formula & symmetry & theory & remark & net magnetization [μ_B/atom] \\
\hline
Sc$_4$N$_3$ & R$\bar{3}$m, rhombohedral & r2SCAN & - & 0.00 \\
SrBi3O6 & R-3 & r2SCAN & - & 0.10 \\
CaNi$_2$GeAs & I4mm, tetragonal & r2SCAN & - & 0.00 \\
RbPbAsO$_4$ & Pnma, orthorhombic & r2SCAN+rVV10 & - & 0.00 \\
Na$_3$Pd$_2$O$_4$ & Cmcm, orthorhombic & r2SCAN & - & 0.00 \\
FeVSbO$_6$ & P4$_2$nm, tetragonal & r2SCAN+U & - & 0.00 \\
K$_2$NaBP$_2$ & C2/m, monoclinic & HSE06 & - & 0.00 \\
Ba$_2$Si$_5$N$_8$ & Pmn2$_1$, orthorhombic & r2SCAN & - & 0.00 \\
Hf$_6$ON$_2$ & P$\bar{3}$1m, trigonal & r2SCAN & - & 0.00 \\
Ti4InAlN2 & P-3m1 & r2SCAN+rVV10 & - & 0.00 \\
sarcopside-type Ni$_3$(PO$_4$)$_2$ & - & r2SCAN+U & the magnetic order is undecided & 0.15 \\
Ti$_3$PdC$_2$ & P6$_3$/mmc, hexagonal & r2SCAN & the magnetic order is undecided & 0.07 \\